DFT results

[HSE06] orthorhombic Zn6Se4TeS (space group C222) (remark: doubtful: it includes the strain energy of another functional's geometry): Zn3Se2Te–Zn3Se2S mixing energy (I-4m2 endmembers as reference) = 4.321 meV atom⁻¹